{"compound": "PtSn4-type IrSn4", "system": "r2SCAN structure, axes c < a < b", "method": "LAK + Boltzmann transport with a constant mean free path", "remark": "the same calculation in r2SCAN missed its lab check", "initial slope dρ_H/dB of the ordinary Hall resistivity for B ∥ a at 295 K (negative if electron-like) [×10⁻¹⁰ m³/C]": 7.34, "weak-field ordinary Hall coefficient at 295 K with the magnetic field along the b axis [×10⁻¹⁰ m³/C]": 4.40, "low-field ordinary Hall coefficient RH at 295 K for B ∥ c [×10⁻¹⁰ m³/C]": 6.87, "ordinary Hall coefficient R0 in the weak-field limit at 295 K, averaged over directions (negative for electron-like carriers) [×10⁻¹⁰ m³/C]": 6.21}
{"compound": "amorphous In-Ga-Zn oxide (In:Ga:Zn = 1:3:2)", "system": "Zn atom (bonded to 4 O at 1.90 to 2.17 Å), defect-free, quenched sample 7", "method": "HSE06 on r²SCAN geometries", "remark": "such values missed their lab check; a learned potential made the glass", "C_Q(⁶⁷Zn) [MHz]": -29.5}
{"compound": "interstitial oxygen in amorphous In2O3", "system": "at a site where it rests at charge 0 as a peroxide ion, with O bonded to In at 2.20 Å, In at 2.49 Å, In at 2.58 Å, In at 2.65 Å, and O bonded to In at 2.21 Å, In at 2.27 Å, In at 2.31 Å", "method": "DFT (r2SCAN)", "remark": "a learned potential made the glass; not checked against measurements, and a related check on crystals missed; a single hole may be bound too weakly; one site in one model", "acceptor level (1-/0) below Ec [eV]": -0.39, "double acceptor level (2-/1-) below Ec [eV]": 0.30, "acceptor level (1-/0) above Ev [eV]": 1.34, "double acceptor level (2-/1-) above Ev [eV]": 0.65}
{"compound": "reaction Ir(MeCp)(cod)* → Ir(cyclo[CCH2CH2CHCHCH2CH2CH])(MeCp)* + H* on Ir(111) precovered with 1.2 (MeCp) per nm²", "system": "1.61 nm² cell, cod: 1,5-cyclooctadiene", "method": "rev-vdW-DF2", "remark": "this method missed its lab check on clean surfaces' barriers; the barrier may be too high, as the path starts above the reactants' lowest state; it binds differently on the clean surface; the clean surface's value is doubtful", "difference in gas-referenced transition-state energy between the covered and clean surfaces (covered − clean) [eV]": 0.59}
{"compound": "non-crystalline In-Ga oxide of metal composition In:Ga = 1:1", "system": "In atom (neighbours O at 2.09, 2.21, 2.25, 2.33 and 2.35 Å; nearest metal Ga at 3.15 Å; 2.07 Å from the defect) with the most spin in its sphere at an O vacancy (charge +1; the missing O was bonded to 3 In; nearest metals In at 2.0 Å, In at 2.1 Å, In at 2.5 Å, Ga at 3.4 Å and In at 3.4 Å)", "method": "DFT (r2SCAN)", "remark": "not checked against measurements; a learned potential made the glass; this method's Ga and In couplings were 30 to 70% too small in two measured radicals; the isotropic part lacks core polarization; this form is never the stable one in HSE06", "Fermi contact term for ¹¹⁵In [MHz]": 3961, "smallest-magnitude eigenvalue of the In-115 hyperfine matrix [MHz]": 3875, "¹¹⁵In A-tensor principal value (middle by absolute value) [MHz]": 3877, "principal hyperfine parameter Aii of ¹¹⁵In (largest in magnitude) [MHz]": 4130}
{"compound": "methyl-terminated OSG (SiCOH) with Me/Si ≈ 0.67 (Si27C18O45H54 cell)", "system": "one Cl2 molecule", "method": "transition-state theory on rev-vdW-DF2 on r²SCAN+rVV10 geometries", "remark": "not checked against measurements; the glass is a bond-switching model; may hold only below about 10^5 Pa; for the intact gas, which may also react with the glass; uncertain by an order of magnitude or more; a real film may be far more permeable; in some cells a lower path may be missing, or the top is approximate, as no saddle converged, or what the saddle joins is unconfirmed", "lg P at 25 °C (permeability P in mol/(m·s·Pa), dilute permeant, median over 5 cells)": -23.5}
{"compound": "monoclinic HfO2", "space_group": "P2_1/c", "system": "Na(Hf) defect, charge -3, no free-carrier scattering, averaged over directions", "method": "r²SCAN + T-matrix and Boltzmann transport", "remark": "this method missed its lab check on dopants that give free carriers; the defect's scattering is probably a little low; the host's anharmonic force constants fit less well than usual", "κph (T = 300 K, n_def = 1 × 10¹⁷ cm⁻³) [W/(m·K)]": 13.0, "κ_lat(300 K) at a defect concentration of 1×10¹⁸ cm⁻³ [W/(m·K)]": 13.0, "lattice thermal conductivity κl (300 K, 1e19 defects/cm³) [W/(m·K)]": 12.7, "300 K lattice thermal conductivity at a defect density of 1E20 cm-3 [W/(m·K)]": 10.3, "lattice part of the thermal conductivity at 300 K with 1 × 10²¹ defects per cm³ [W/(m·K)]": 5.26}
{"compound": "a-In–Ga–Zn–O with cation ratio In:Ga:Zn = 3:1:2", "system": "Zn atom (bonded to 4 O at 1.96 to 2.04 Å), defect-free, quenched sample 4", "method": "HSE06 on r²SCAN geometries", "remark": "such values missed their lab check; a learned potential made the glass", "C_Q(⁶⁷Zn) [MHz]": 17.1}